Simulation summary

HISS predicts that Zr3GeO8 [I-42m, tetragonal] (+0.75% shear strain between [001] and [110]) has a calculated bandgap of 6.61 eV.